DFT results

Formula & System & Theory & Remark & Result \\
\hline
β-Ga2O3 (C2/m) with Sn on 4.17% of the Ga sites (1.6×10²¹ cm⁻³) & periodic array of neutral dopants, site beside 6 O, at the undoped r2SCAN lattice, site symmetry m & r²SCAN & not checked against measurements & mean nearest-neighbor distance of Sn 2.064 Å; shortest nearest-neighbor distance of Sn 2.021 Å; longest nearest-neighbor distance of Sn 2.111 Å; displacement of Sn from the lattice site 0.02 Å; mean nearest-neighbor distance of the replaced atom in the undoped host 1.998 Å; mean linear lattice strain if the cell were freed 0.681 % \\
heavily Sn-doped 4H-SiC (P6_3mc) with 6.25% substitution on the C sublattice (3.0×10²¹ cm⁻³) & periodic array of neutral dopants, site beside 4 Si (hexagonal), at the undoped r2SCAN lattice, site symmetry 3m & r²SCAN & not checked against measurements; another form is close in energy, and other methods may prefer it & mean nearest-neighbor distance of Sn 2.344 Å; shortest nearest-neighbor distance of Sn 2.296 Å; longest nearest-neighbor distance of Sn 2.360 Å; displacement of Sn from the lattice site 0.03 Å; mean nearest-neighbor distance of the replaced atom in the undoped host 1.886 Å; mean linear lattice strain if the cell were freed 2.273 % \\
GaAs (F-43m) with Sn on 6.25% of the Ga sites (1.4×10²¹ cm⁻³) & periodic array of neutral dopants, at the undoped r2SCAN lattice, site symmetry -43m & r²SCAN & not checked against measurements & mean nearest-neighbor distance of Sn 2.617 Å; displacement of Sn from the lattice site 0.00 Å; mean nearest-neighbor distance of the replaced atom in the undoped host 2.454 Å \\
F-43m SiGe host with tin incorporated at 3.7% of the silicon lattice positions (8.7×10²⁰ cm⁻³) & chemically ordered alloy, ordered neutral dopants, lattice constants fixed at pristine r2SCAN values, dopant site symmetry -43m & r²SCAN & not checked against measurements & mean nearest-neighbor distance of Sn 2.554 Å; displacement of Sn from the lattice site 0.00 Å; mean nearest-neighbor distance of the replaced atom in the undoped host 2.402 Å \\
InGaZnO$_4$:Sn (R3m) at a doping concentration of 4.9×10²⁰ cm⁻³ (4% of Ga replaced) & crystal with Ga and Zn in separate layers, periodic array of neutral dopants, at the undoped r2SCAN lattice, site symmetry 3m & r²SCAN & not checked against measurements & mean nearest-neighbor distance of Sn 2.010 Å; shortest nearest-neighbor distance of Sn 1.999 Å; longest nearest-neighbor distance of Sn 2.036 Å; displacement of Sn from the lattice site 0.01 Å; mean nearest-neighbor distance of the replaced atom in the undoped host 1.932 Å \\
GaN:Sn (P6_3mc, N_Sn = 6.1×10²⁰ cm⁻³, substitutional on 1.39% of the Ga sublattice) & r2SCAN cell size and shape kept as before doping, periodically spaced neutral dopants, local point group 3m & r²SCAN & not checked against measurements & mean nearest-neighbor distance of Sn 2.055 Å; shortest nearest-neighbor distance of Sn 2.052 Å; longest nearest-neighbor distance of Sn 2.063 Å; displacement of Sn from the lattice site 0.01 Å; mean nearest-neighbor distance of the replaced atom in the undoped host 1.948 Å \\
3C-SiC (space group F-43m) doped with 3.0×10²¹ cm⁻³ Sn occupying 6.25% of the Si sites & r2SCAN cell size and shape kept as before doping, periodically spaced neutral dopants, local point group -43m & r²SCAN & not checked against measurements & mean nearest-neighbor distance of Sn 2.083 Å; displacement of Sn from the lattice site 0.00 Å; mean nearest-neighbor distance of the replaced atom in the undoped host 1.887 Å \\
β-Ga$_2$O$_3$ (space group C2/m) doped with 6.3×10²⁰ cm⁻³ Sn substituting for 1.67% of the Ga & periodic array of neutral dopants, site beside 6 O, at the undoped r2SCAN lattice, site symmetry m & r²SCAN & not checked against measurements & mean nearest-neighbor distance of Sn 2.062 Å; shortest nearest-neighbor distance of Sn 2.022 Å; longest nearest-neighbor distance of Sn 2.107 Å; displacement of Sn from the lattice site 0.01 Å; mean nearest-neighbor distance of the replaced atom in the undoped host 1.998 Å; mean linear lattice strain if the cell were freed 0.274 % \\
germanium (space group Fd-3m) substitutionally doped with tin to 6.8×10²⁰ atoms/cm³ (1.56 atomic percent) & r2SCAN cell size and shape kept as before doping, periodically spaced neutral dopants, local point group -43m & r²SCAN & not checked against measurements & mean nearest-neighbor distance of Sn 2.585 Å; displacement of Sn from the lattice site 0.00 Å; mean nearest-neighbor distance of the replaced atom in the undoped host 2.458 Å \\
InGaZnO4 (R3m) with Sn on 25% of the Ga sites (3.1×10²¹ cm⁻³) & crystal with Ga and Zn in separate layers, periodic array of neutral dopants, at the undoped r2SCAN lattice, site symmetry 3m & r²SCAN & not checked against measurements & mean nearest-neighbor distance of Sn 2.017 Å; shortest nearest-neighbor distance of Sn 1.998 Å; longest nearest-neighbor distance of Sn 2.055 Å; displacement of Sn from the lattice site 0.03 Å; mean nearest-neighbor distance of the replaced atom in the undoped host 1.932 Å \\
3C-SiC (space group F-43m) doped with 1.8×10²¹ cm⁻³ Sn occupying 3.7% of the C sites & r2SCAN cell size and shape kept as before doping, periodically spaced neutral dopants, local point group -43m & r²SCAN & not checked against measurements & mean nearest-neighbor distance of Sn 2.248 Å; displacement of Sn from the lattice site 0.00 Å; mean nearest-neighbor distance of the replaced atom in the undoped host 1.887 Å \\
tin-doped Si$_3$Ge (P-4m2) containing 1.9×10²⁰ cm⁻³ of substitutional Sn_Ge (1.56% of that sublattice) & chemically ordered alloy, ordered neutral dopants, lattice constants fixed at pristine r2SCAN values, dopant site symmetry -42m & r²SCAN & not checked against measurements & mean nearest-neighbor distance of Sn 2.534 Å; displacement of Sn from the lattice site 0.00 Å; mean nearest-neighbor distance of the replaced atom in the undoped host 2.396 Å \\